{"formula": "a free-standing (-101) film of 8 cation layers cut from monoclinic (P21/c) ZrO2", "case": "with 4 H2O taken up on each face per 35 Å² cell", "xc": "r2SCAN+rVV10", "remark": "not checked against measurements; some molecules are loosely bound and turn easily; sensitive to the arrangement of H; the k-mesh can miss a band edge", "electron affinity (from the bulk band edge, mean of both faces) [eV]": 2.11}
{"formula": "freestanding (011)-oriented monoclinic Hf0.5Zr0.5O2 (P21/c) thin film with a thickness of 8 cation layers", "case": "alternating Hf/Zr planes, under -1.5% in-plane biaxial strain, no adsorbates", "xc": "r2SCAN+rVV10", "remark": "not checked against measurements; the k-mesh can miss a band edge", "electron affinity (from the bulk band edge, face with the higher vacuum level) [eV]": 2.94, "electron affinity (from the bulk band edge, face with the lower vacuum level) [eV]": 2.81}